[HSE06] NaNiO2 (sodium nickel dioxide) (space group P2_1/c), (010) face, 7.5 Å film: net moment = 0.25 μB per atom
[r2SCAN+D3(BJ)-ATM] stannite Cu2ZnSiTe4, Nb incorporated on the Si sublattice, 1 in 4: net spin moment of the cell = 1 μB, largest spin moment on one atom = 0.864 μB
[r²SCAN] La4Ir3RhAu2 (space group Cm): calculated band gap = 0.00 eV
[vdW-DF2] Y2GeCl2 (space group R-3m), nanosheet, 1 layer: cleavage energy = 0.20 J/m²
[HSE06] Na2HOBr(010) surface (space group P2_1/m), 7.4 Å film: electron affinity = 1.75 eV
[HISS] VMoNi8 (space group P4/m): bulk modulus = 250 GPa
[HSE06] CsBaIrH6(110) surface (space group F-43m), 5.8 Å film: ionization potential = 4.75 eV
[r²SCAN] Sc5Co4Cu(110) surface (space group P4/mmm), 8.7 Å film: density of states within about 0.2 eV of the Fermi level = 0.837 states/eV per atom
[LDA] Sc4Au3Ge (space group R-3m), (10-10) surface, 6.8 Å film (remark: doubtful: it includes the strain energy of another functional's geometry): surface energy = 1.62 J/m²
[HSE06] FeCo4Ni (space group P3m1), (11-20) surface, 4.9 Å film (remark: doubtful: the cells may differ in a second way, such as a distortion that only some of them made, so their differences needn't come from the stated change): density of states within about 0.2 eV of the Fermi level = 0.196 states/eV per atom, spin polarisation near the Fermi level = 44.91 %
[vdW-DF3-opt1] ScAgZn2 (space group F-43m), neutral Zn vacancy (next to 4 Sc and 4 Zn), 32-atom cell: density of states within about 0.4 eV of the Fermi level = 0.485 states/eV per atom
[PBEsol] Ta8Ni(100) surface (space group I4/mmm), 9.5 Å film: work function = 3.98 eV
[WC] TaRhAl2 (space group P4/mmm), (110) surface, 16.5 Å film: work function = 4.52 eV
[r²SCAN] PtNiCu2 (space group I-4m2), neutral Cu vacancy (site 1 of 2), 32-atom cell: density of states within about 0.4 eV of the Fermi level = 0.755 states/eV per atom, spin polarisation near the Fermi level = -53.82 %, net spin moment of the cell = 7.834 μB, largest spin moment on one atom = 0.827 μB
[r²SCAN] Ag2BiInS4 (space group Pmn2_1), Hg incorporated on the In sublattice, 1 in 4: lattice constant a = 8.489 Å, lattice constant b = 7.209 Å, lattice constant c = 6.808 Å, mean distance from the doped site to its 4 nearest neighbours = 2.574 Å, change in volume per atom = 1.122 %
[r²SCAN] WO3 (tungstia) (space group P-42_1m), Au incorporated on the W sublattice, 1 in 8: lattice constant a = 7.586 Å, lattice constant c = 3.849 Å, mean distance from the doped site to its 6 nearest neighbours = 1.948 Å, change in volume per atom = -0.707 %